According to r²SCAN+rVV10, GdGaO₃ (110) on a hexagonal GaN (101̄0) substrate has a work of separation W_sep of 2.00 J/m², a minimum distance across the interface d_min of 1.88 Å and an interface dipole of -0.450 eV.
At the r²SCAN+rVV10 level, SrSi₆N₈ (100) on a rhombohedral Ga₂O₃ (101̄1) substrate shows a work of separation W_sep of 2.82 J/m², a minimum distance across the interface d_min of 1.67 Å and an interface dipole of 0.765 eV.